Task: estimate the HSE06 on r2SCAN geometries result for an H atom (neighbours Ga at 1.74 Å (which has 4 O), Zn at 1.79 Å (4 O); nearest O at 2.45 and 2.48 Å) at an O vacancy holding one H (charge 0; as H on metal; the missing O was bonded to 2 In and 1 Zn; nearest metals In at 2.0 Å, In at 2.0 Å, Zn at 2.2 Å, Ga at 2.9 Å and Ga at 3.0 Å) in amorphous InGaZnO4 (a-InGaZnO4) (remark: not checked against measurements; a learned potential made the glass; it may ionize in a larger cell; this form is never the stable one in HSE06).
Answer: Fermi contact term of the ¹H hyperfine interaction 68.3 MHz, ¹H A-tensor principal value (smallest by absolute value) 64.6 MHz, second-strongest principal hyperfine coupling to the hydrogen-1 nucleus 65.0 MHz and principal value of A(¹H) with the largest magnitude 75.4 MHz

Task: estimate the HSE06 on r2SCAN geometries result for an H atom (neighbours Zn at 1.66 Å (which has 3 O), Zn at 1.76 Å (3 O); nearest O at 2.67 and 2.84 Å) at an O vacancy holding one H (charge 0; as H on metal; the missing O was bonded to 1 Ga and 3 Zn; nearest metals Zn at 1.8 Å, Zn at 2.0 Å, Ga at 2.2 Å, Zn at 2.5 Å and Zn at 3.2 Å) in amorphous In-Ga-Zn oxide (In:Ga:Zn = 1:3:6) (remark: not checked against measurements; a learned potential made the glass; this form is never the stable one in HSE06).
Answer: Fermi contact term of the ¹H hyperfine interaction 57.1 MHz, ¹H A-tensor principal value (smallest by absolute value) 53.3 MHz, second-strongest principal hyperfine coupling to the hydrogen-1 nucleus 53.5 MHz and principal value of A(¹H) with the largest magnitude 64.6 MHz

Task: estimate the LAK on r2SCAN geometries result for an H atom (neighbours Ga at 1.66 Å (which has 4 O), Ga at 1.99 Å (4 O); nearest O at 2.37 and 2.43 Å) at an O vacancy holding one H (charge 0; as H on metal; the missing O was bonded to 4 Ga; nearest metals Ga at 1.9 Å, Ga at 2.1 Å, Ga at 2.5 Å, Ga at 2.5 Å and Ga at 2.6 Å) in amorphous indium-gallium oxide (1:5 In:Ga) (remark: not checked against measurements; a learned potential made the glass; it may ionize in a larger cell; this form is never the stable one in HSE06).
Answer: Fermi contact term of the ¹H hyperfine interaction 91 MHz, ¹H A-tensor principal value (smallest by absolute value) 87.0 MHz, second-strongest principal hyperfine coupling to the hydrogen-1 nucleus 88.0 MHz and principal value of A(¹H) with the largest magnitude 97.0 MHz